Computed values

aluminum nitride (AlN) (F-43m, No. 216), sheared along [11-2] on (111), cell otherwise free to relax by r²SCAN => separation of the aluminum–nitrogen neighbours most extended by the load when sheared to 38.5% strain 1.925 Å, separation of the aluminum–nitrogen neighbours most extended by the load when sheared to 42% strain 1.923 Å